According to SCAN0, Ga4As3Sb [P-43m] (remark: doubtful: the cell isn't fully relaxed) has a calculated bandgap of 1.51 eV. Measurements on GaAs0.75Sb0.25 (alloy, F-43m) find a band gap of 1.08 eV (film, 300 K, photoemission).
At the mBJ level, Y2WO6 [C2/m, monoclinic] shows a calculated bandgap of 3.07 eV.
At the DFT (LDA) level, Ba2Ag2ZnO2S2 [I4/mmm, tetragonal] shows a calculated bandgap of 0.63 eV.
According to mBEEF, Hf2Se3 [C2/m, monoclinic] has a calculated bandgap of 0.00 eV.
At the DFT-HSE06 level, Co4Ga [I4/m, tetragonal] ((001) biaxial strain, ε_∥ = -3.6%, ε_⊥ = 0) shows a calculated bandgap of 0.00 eV.
According to TASK, RbLiCuAs [P21/m, monoclinic] (biaxially strained by +2% in the (001) plane) has a calculated bandgap of 1.04 eV.
According to DFT-HSE06, Mn5Fe [Cm, monoclinic] ((100) biaxial strain, ε_∥ = +1.6%, ε_⊥ = 0) has a calculated bandgap of 0.00 eV.
At the MN12-SX level, Sc3Ga3WO12 [R3, rhombohedral] (at the lattice parameters of Sc3In3WO12) shows a calculated bandgap of 4.91 eV.
According to DFT (LDA), TiMo7 [Cmmm] (-1% biaxial strain in the (100) plane) has a calculated bandgap of 0.00 eV.
At the DFT-r2SCAN level, Sr5CaO6 [C2/m] (-2% biaxial strain in the (010) plane) shows a calculated bandgap of 3.68 eV.
At the DFT-r2SCAN level, LaInAl2O6 [R32, rhombohedral] shows a calculated bandgap of 2.46 eV.
At the evGW@r2SCAN level, In3Al2PSb4 [C2, monoclinic] (biaxially strained by -1.5% in the (001) plane) shows a calculated bandgap of 1.35 eV.
According to DFT-r2SCAN, CsCaSbCl6 [P312, trigonal] (biaxially strained by -0.5% in the (0001) plane) has a calculated bandgap of 3.88 eV.
At the DFT-HSE06 level, ordered Cs1.5Rb1.5Bi [P3m1, trigonal] shows a calculated bandgap of 0.28 eV.
According to DFT-HSE06, HgMnSSe [Cm] has a calculated bandgap of 0.97 eV.
At the PBEsol+DMFT level, Fe2Pd6CuAg [Cm, monoclinic] shows a calculated bandgap of 0.00 eV.